Computed values

## kotoite-type Mg$_{3}$B$_{2}$O$_{6}$, neutral interstitial hydrogen atom, periodic cell with 44 atoms
HSE06@PBE results
calculated widest gap near the Fermi level: 3.632 eV
calculated gap between filled and empty levels: 2.363 eV
net spin moment of the cell: 1 μB
largest spin moment on one atom: 0.083 μB